DFT results

LaNiGa3 (space group No. 119) | DFT (r2SCAN) (remark: without LO-TO splitting) | highest-frequency Γ mode without LO–TO splitting 232 cm^-1
BaAlAu2Ga (space group No. 119) | PET-OMat-S (machine-learned potential) (remark: without LO-TO splitting) | highest-frequency Γ mode without LO–TO splitting 215 cm^-1
Mg2Sc6N (space group Fm-3m) | PET-OMAD-S (machine-learned potential) (remark: without LO-TO splitting) | highest-frequency Γ mode without LO–TO splitting 438 cm^-1
CsRbH2Te2 (space group No. 6) | hybrid DFT (HSE06) | electron effective mass m* 0.38 m_e
ZrSi2C3 (space group I-4m2) | DFT (PBEsol) (remark: doubtful: the gap is so narrow that the bands may be inverted) | hole conductivity effective mass (directional harmonic mean) 0.910 m_e
AuScO2 (space group No. 166) | DFT (r2SCAN) (remark: doubtful) | hole conductivity effective mass (directional harmonic mean) 0.405 m_e
Ag2HgGeTe4 (space group No. 82) | SCAN (remark: doubtful: it includes the strain energy of another functional's geometry) | E_form -0.10 eV per atom
Cs2NaInBr4 (space group No. 10) | SevenNet-l3i5 (machine-learned potential) | volume per atom 41.5 Å3/atom
MgCd2HgS4 (space group No. 156) | DFT (PBEsol) | Debye temperature derived from elastic moduli 214.4 K
Hf3ZnAl2 (space group No. 123) | DFT (PBEsol) | ab-plane ρ × λ 8.322 10⁻¹⁶ Ω m² | ρλ along the c-axis 18.46 10⁻¹⁶ Ω m² | VRH Poisson's ratio 0.310 | polycrystalline longitudinal sound velocity 4.291 km/s | polycrystalline shear wave velocity 2.253 km/s | Debye temperature derived from elastic moduli 286.6 K
RhAg4 (space group No. 87), under uniaxial strain of -1.2% in the [001] direction | DFT (PBEsol) | near-Fermi-level density of states (DOS, window half-width ≈ 0.2 eV) 0.480 states/eV per atom | elastic strain energy 0.531 meV/atom | uniaxial tensile stress (negative in compression) -0.853 GPa
YCuGa5 (space group No. 123) | hybrid DFT (HSE06) | volume per atom 18.2 Å3/atom
MgCdSn2O6 (space group No. 146) | DFT (PBEsol) | frequency of the lowest Γ-point optical mode (negative values denote imaginary frequencies) 106.2 cm^-1 | average ε∞ 4.693 | n_avg (long-wavelength limit, mean over directions) 2.166 | birefringence (ne − no) -0.025
Cd2Zn3S2Se3 (space group No. 44), under biaxial strain of +1.5% in the (001) plane | DFT (r2SCAN) | static k value 9.7
LuScIn (space group No. 129), fixed LaScIn cell | DFT (r2SCAN) | ρλ along the c-axis 21.58 10⁻¹⁶ Ω m²
ScIn3AlN5 (space group No. 160), under uniaxial strain of +3% in the [1-100] direction | SevenNet-l3i5 (machine-learned potential) (remark: without LO-TO splitting) | highest-frequency Γ mode without LO–TO splitting 701 cm^-1